SrAs2O6 (P63/mcm) / r2SCAN meta-GGA / crystal density: 4.94 g/cm^3 / energy relative to competing phases: -94 meV per atom / atomisation energy per atom: 4.67 eV/atom
CsRb11O12C12N12 (C2) / r2SCANh / atomic volume: 18.4 Å³/atom
β-NaFeO2-type zinc germanium nitride(100) surface / r2SCAN meta-GGA / E_vac − E_VBM: 5.61 eV
Nd5Er9Pt6 (Cm) / r2SCAN meta-GGA (remark: 4f moments left out) / net magnetization: 0.22 Bohr magnetons per atom
CmTi2O6 (C2/m) / r2SCAN meta-GGA / highest magnetic moment on any atom: 5.69 Bohr magnetons / saturation magnetization: 0.63 T
PdAg7F4 (P-3m1) / r2SCAN meta-GGA / ΔEf: -0.82 eV/atom
GaZn7CdLiSe8S2 (P2/m) / r2SCAN+rVV10 / atomic volume: 22.5 Å³/atom
NbScCN (R3m) / r2SCAN meta-GGA / atomic volume: 11.3 Å³/atom
Si4Te5Se3 (I-4) / r2SCAN meta-GGA / crystal density: 2.22 g/cm^3 / energy relative to competing phases: 32 meV per atom / atomisation energy per atom: 3.37 eV/atom
orthorhombic CaZrO3 (Pnma) / r2SCAN meta-GGA / ionisation energy of a hydrogen-like donor: 15.85 meV / effective donor Bohr radius aD: 12.3 Å / static permittivity εs in the screened Coulomb potential of a point charge: 36.7
LiAsO3 (R3c), (02-21) surface / r2SCAN meta-GGA / surface energy: 0.80 J/m^2
Ti5Ge4 (Pnma), (121) surface / DFT (PBEsol) / work function Φ: 4.34 eV